DFT results

According to DFT (PBEsol), a (100) superlattice of anatase TiO2 and SnO2 (1 and 1 cation planes in turn, stress-free) (remark: not checked against measurements) has an energy relative to 0.5 anatase TiO2 + 0.5 rutile SnO2 of 190.7 meV per formula unit.